Calculated properties

r²SCAN with HSE06 band edges run on Al₅C₃N [P6₃mc, #186], N self-interstitial (Nᵢ) (remark: further charges may be stable) finished: N_unpaired (q = 0) = 1, N_unpaired (q = -1) = 0.00
r²SCAN with HSE06 band edges run on olivine-type Mg₂GeSe₄, Ge on the Mg site (Ge_Mg), Wyckoff site 4a, x = 0, y = 0, z = 0 (remark: further charges may be stable) finished: N_unpaired (q = +2) = 0.00, N_unpaired (q = +1) = 1, N_unpaired (q = 0) = 0.00
r²SCAN+rVV10 with HSE06 band edges run on BiAl₂Sb [I-42d, #122], Sb-site vacancy (V_Sb) finished: N_unpaired (q = +1) = 0.00, N_unpaired (q = -1) = 0.00, N_unpaired (q = -2) = 1, N_unpaired (q = -3) = 0.00
r²SCAN with HSE06 band edges run on SrZrO3 [Pnma], Li on Sr's site finished: N_unpaired (q = +1) = 0.00, N_unpaired (q = 0) = 1, N_unpaired (q = -1) = 0.00
r²SCAN with HSE06 band edges run on InAl7N8 [Cm], Mg on In's site (remark: further charges may be stable) finished: N_unpaired (q = 0) = 1, N_unpaired (q = -1) = 0.00
r²SCAN with HSE06 band edges run on MgGeAs₂ [I-42d, #122], As on the Ge site (As_Ge) finished: N_unpaired (q = +1) = 0.00, N_unpaired (q = 0) = 1, N_unpaired (q = -1) = 0.00
r²SCAN with HSE06 band edges run on Lu2ZrO5 [Cmcm], Hf on Lu's site finished: N_unpaired (q = +1) = 0.00, N_unpaired (q = 0) = 1, N_unpaired (q = -1) = 0.00
r²SCAN+rVV10 with HSE06 band edges run on Cs₂Te₃ [Cmc2₁, #36], I replacing Te (I_Te), Wyckoff 8b, (x, y, z) = (0.25, 0.33, 0.85) (remark: further charges may be stable) finished: N_unpaired (q = +1) = 0.00, N_unpaired (q = 0) = 1
r²SCAN+rVV10 with HSE06 band edges run on LaAs2 [P21/c], C on As's site, site 4e at 0.28 0.62 0.45 finished: N_unpaired (q = +1) = 0.00, N_unpaired (q = 0) = 1, N_unpaired (q = -1) = 0.00
r²SCAN with HSE06 band edges run on β-Y₂Si₂O₇ [C2/m, #12], Si-site vacancy (V_Si) (remark: further charges may be stable) finished: N_unpaired (q = +1) = 1, N_unpaired (q = 0) = 0.00, N_unpaired (q = -1) = 1, N_unpaired (q = -2) = 0.00, N_unpaired (q = -4) = 0.00
r²SCAN with HSE06 band edges run on Pa3Rh3Sb4 [I-43d], O on Sb's site finished: N_unpaired (q = +1) = 0.00, N_unpaired (q = -1) = 2, N_unpaired (q = -2) = 3
r²SCAN with HSE06 band edges run on YAlO3 [Pnma], O vacancy, site 4c at 0.48 0.25 0.58 (remark: further charges may be stable) finished: N_unpaired (q = +2) = 0.00, N_unpaired (q = +1) = 1, N_unpaired (q = 0) = 0.00, N_unpaired (q = -1) = 1, N_unpaired (q = -2) = 2